| crystal | symmetry | system | method | remark | result |
|---|---|---|---|---|---|
| Ti4V3C3N4 | R3m | - | DFT-PBEsol | - | enthalpy of formation -1.21 eV atom⁻¹ |
| Ta3Au2 | No. 139 | neutral gold monovacancy (VAu), Ta-rich limit, 25-atom supercell | DFT-PBEsol | - | formation enthalpy 1.52 eV |
| MgAl2O4 | Cmcm | - | WC | - | calculated largest energy gap near the Fermi level 5.099 eV; calculated highest occupied to lowest unoccupied eigenvalue gap 5.099 eV |
| NbRhNi | No. 38 | (100) surface, 9.6 Å thick | r²SCAN+rVV10 | - | mean density of states in a window of roughly ±0.2 eV centred on EF 0.744 states/eV per atom |
| WAu5Pd2 | No. 69 | - | DFT (r2SCAN) | - | V/N 16.6 A^3/atom |
| MoPd2Ge3 | No. 26 | (110) surface, 10.0 Å thick | HSE12s | - | calculated band gap 0.00 eV |
| SrRh2 | No. 194 | - | DFT (r2SCAN) | - | enthalpy of formation -0.26 eV atom⁻¹ |
| Cr3Mn4 | No. 139 | (101) surface, 8.2 Å thick | DFT (r2SCAN) | - | vacuum work function 4.24 eV |
| In4Al4N2AsP5 | Imm2 | - | DFT (r2SCAN) | - | mean P–neighbor distance (4 nearest neighbors) 2.442 Å |
| CaMg14Hf | No. 187 | lithium atom occupying a magnesium lattice site (LiMg) (next to 2 Ca and 10 Mg), sublattice concentration 1/28 | r²SCAN+SOC | - | mean density of states in a window of roughly ±0.4 eV centred on EF 0.513 states/eV per atom |
| 1T-VS2 | No. 164 | tin atom occupying a vanadium lattice site (Sn_V), sublattice concentration 1/9 | MACE-MPA-0 (machine-learned potential) | doubtful: it includes the strain energy of another functional's geometry | substitution energy E_sub 2.29 eV |
| TaFe2Pt | No. 119 | (100) surface, 5.6 Å thick | EAM (force field) | - | surface formation energy 2.45 J/m^2 |
| ordered Rb0.5K0.5CuH2 | No. 216 | - | DD-r²SCANH | doubtful: the cell's symmetry or starting geometry may have kept it from a lower structure | calculated band gap 3.94 eV |
| CaZr4Zn5 | P4/mmm | (110) surface, 9.5 Å film | DFT (r2SCAN) | - | mean NN distance 2.834 Å; separation of the film's two opposite outermost atomic planes 8.165 Å; shortest interatomic distance 2.734 Å |
| ordered Mg0.5Hg0.5Te | No. 122 | (110) surface, 13.7 Å thick | DFT-PBEsol | - | CBM depth below vacuum 4.09 eV |
| FeCoNiGa | No. 119 | gold atom occupying a cobalt lattice site (AuCo), sublattice concentration 1/8 | SCAN+rVV10 | doubtful: it includes the strain energy of another functional's geometry | substitution energy E_sub 0.73 eV |
| GaAlS3 | R32 | neutral Ga vacancy, 40-atom cell | rSCAN | - | calculated largest energy gap near the Fermi level 1.711 eV; calculated highest occupied to lowest unoccupied eigenvalue gap 0.000 eV |
| CsRbLiCdF6 | F-43m | - | DFT (r2SCAN) | - | mean density of states in a window of roughly ±0.4 eV centred on EF 0.781 states/eV per atom |
| Sc8C3Se3O | R-3m | - | DFT (r2SCAN) | - | mean density of states in a window of roughly ±0.4 eV centred on EF 0.360 states/eV per atom |
| HfTi4N4 | No. 87 | (001) surface, 4.2 Å thick | r²SCAN+SOC | - | vacuum work function 2.67 eV |
| HfTiSnS6 | No. 8 | - | HSE06+D3(BJ) | - | calculated min. direct gap 1.581 eV; directional harmonic mean hole mass ⟨1/mh*⟩⁻¹ 0.853 m₀ |
| Zr3Ni4Si3Ge | Imm2 | - | DFT-PBEsol | - | V/N 14.1 A^3/atom |
| ordered Hg0.75Zn0.25Se0.25Te0.75 | No. 25 | - | DFT-PBEsol | - | a-axis lattice constant 4.458 Å; b-axis length 8.919 Å; lattice constant c 6.322 Å; mass per unit volume 7.458 g/cm³; mean NN distance 2.653 Å; mean Hg–neighbor distance (4 nearest neighbors) 2.766 Å |
| LiFePO4 | No. 63 | - | PBEsol+DMFT | - | largest local d moment surviving at long times in the paramagnet 3.866 μ_B; largest instantaneous d-shell magnetic moment 3.882 μ_B |
| Mg2Ni3As | No. 194 | (10-10) surface, 4.3 Å thick | HSEsol | doubtful: it includes the strain energy of another functional's geometry | surface formation energy 1.68 J/m^2 |
| Ta2W2MoSi10 | No. 42 | neutral molybdenum on the tantalum site (MoTa) (site 1 of 2), 45 atoms per supercell | hybrid DFT (HSE06) | - | mean density of states in a window of roughly ±0.4 eV centred on EF 0.184 states/eV per atom |
| ordered In0.8Ga0.2P0.8Sb0.2 | No. 44 | (010) surface, 4.2 Å thick | HISS+SOC | - | CBM depth below vacuum 3.69 eV |
| YSeF | P-6m2 | - | vdW-DF-cx | doubtful: it includes the strain energy of another functional's geometry | enthalpy of formation -3.07 eV atom⁻¹ |
| Be2ZnSe3 | No. 9 | - | HSE12 | - | calculated largest energy gap near the Fermi level 3.841 eV; calculated highest occupied to lowest unoccupied eigenvalue gap 3.841 eV |
| MgTaGe | No. 129 | (100) surface, 11.9 Å thick | PET-OMat-S (machine-learned potential) | - | surface formation energy 1.56 J/m^2 |
| Mg4YCu2 | No. 166 | neutral carbon interstitial (C_i), 28 atoms per supercell | DFT (r2SCAN) | - | mean density of states in a window of roughly ±0.4 eV centred on EF 0.358 states/eV per atom |
| Ca3Rh8In | R3m | Pt substituting for Rh (site 2 of 4), 1 in 32 | hybrid DFT (HSE06) | - | substitution energy E_sub -0.95 eV |